Computed values

[r²SCAN] Ge3Sn3Se4Te2 in C2/m: mean Ge-site bond distance (CN = 6) = 3.007 angstrom
[r2SCAN+rVV10] CaGeCl4 in C2/m: mean Ge-site bond distance (CN = 6) = 2.684 angstrom
[HSE] YNaGe2S4 in P2/m: mean Ge-site bond distance (CN = 6) = 2.741 angstrom
[r²SCAN] Rb2GeCl4 in C2/m: mean Ge-site bond distance (CN = 6) = 2.700 angstrom